First-principles data

crystal & space group & system & functional & calculated E$_g$^dir [eV] \\
\hline
Si$_7$Ge$_2$Sn$_5$ & R3m & at 4 GPa & r2SCAN & 0.157 \\